At the HSE06 level, substitutional tellurium on the iodine site (Te<sub>I</sub>) in H<sub>6</sub>AlO<sub>4</sub>I (No. 15) (1 out of 4) shows a calculated largest gap near E<sub>F</sub> of 2.853 eV, a calculated occupied-unoccupied gap of 1.445 eV, a net μ<sub>spin</sub> per cell of 1 Bohr magnetons and a highest spin moment of any atom of 0.452 Bohr magnetons.
According to PBEsol, a (311) film of YbAl3 (about 8 Å thick, with Pb for the outermost Al) (remark: doubtful) has an electronic density of states near the Fermi level (within about 0.2 eV) of 1.094 states/eV per atom.
At the vdW-DF2 level, Ir substituting for Si in Ni2SiO4 (Fd-3m) (1 in 4) shows a ΔE<sub>sub</sub> of 7.1 eV.
At the HISS level, substitutional vanadium on the tantalum site in A15 Ta<sub>3</sub>Sn (1 out of 24) shows an electronic density of states near the Fermi level (within about 0.4 eV) of 0.713 states/eV per atom.
According to HSE06+D3, a sheet of InAlS2Se (Cmc21) (1 layer) has a cleaving energy of 0.2 J m⁻².
According to PET-OMat-S (machine-learned potential), ScMn3Ni6Cu6 (R3) has a bulk elastic modulus of 130 GPa.
At the HISS level, substitutional aluminum on the gallium site (Al<sub>Ga</sub>) (6-fold site) in Y<sub>3</sub>Cu<sub>2</sub>Ga<sub>9</sub> (No. 12) (1 out of 18) (remark: doubtful: the cells may differ in a second way, such as a distortion that only some of them made, so their differences needn't come from the stated change) shows an electronic density of states near the Fermi level (within about 0.4 eV) of 0.267 states/eV per atom.
At the PBEsol level, a (110) slab of ordered Ta<sub>0.2</sub>Nb<sub>0.8</sub>Mn (No. 123) (thickness t = 8.6 Å) shows a WF of 4.6 eV.
According to optB88-vdW, the (001) surface of Y2SiS (I41/amd) (11.3 Å film) has an electronic density of states near the Fermi level (within about 0.2 eV) of 0.138 states/eV per atom.
At the r²SCAN level, the (110) surface of AuInSn (F-43m) (7.0 Å film) shows an electronic density of states near the Fermi level (within about 0.2 eV) of 0.597 states/eV per atom.
According to r2SCAN+D3(BJ)-ATM+SOC, a (11-20) slab of TiNbMo (No. 156) (thickness t = 8.9 Å) has an electronic density of states near the Fermi level (within about 0.2 eV) of 1.137 states/eV per atom.
At the r²SCAN level, Ag<sub>3</sub>Cu (No. 129) shows a volume of 16 Å3/atom.
At the r²SCAN level, Ge substituting for Si (site 2 of 2) in SiO2 (Cc) (1 in 16) shows a ΔE<sub>sub</sub> of 4.0 eV.
According to MACE-MPA-0 (machine-learned potential), Fe<sub>3</sub>PtAl<sub>4</sub> (No. 123) has a volume of 12 Å3/atom.
According to r²SCAN, a (100) slab of LaCuCoP<sub>2</sub> (No. 119) (thickness t = 7.9 Å) has a surface formation energy of 1.2 J m⁻².
According to r²SCAN, substitutional arsenic on the antimony site (As<sub>Sb</sub>) (5-fold site) in CuTi<sub>2</sub>Sb<sub>3</sub> (No. 115) (1 out of 12) has an electronic density of states near the Fermi level (within about 0.4 eV) of 0.650 states/eV per atom.